crystal, symmetry, case, method, formation energy [eV]
CuRb2F5, "P4/mmm, tetragonal", "V_F[0] (5-fold site), 32-atom supercell, referenced to the pure elements", SevenNet-l3i5 (machine-learned potential), 1.56